Calculated properties

| Formula | Symmetry | Theory | Formation energy [eV per atom] |
|---|---|---|---|
| triclinic Nb₄₈Si₁₅P | P1 | r2SCAN meta-GGA | -0.5 |